bare rutile SnO2(110), ordered monolayer of the phosphonic acid C11H25O3P (R-PO(OH)2 → RPO3H* + H*, R = undecyl, H* on a surface anion), 3.11 molecules per nm², 2 per cell by BEEF-vdW on rev-vdW-DF2 geometries (remark: not checked against measurements; sensitive to the slab's thickness; a proton has passed between the heads, so the equation gives their average form) -> grafting energy per molecule from the vapour onto the ungrafted surface (favourable when negative) -3.41 eV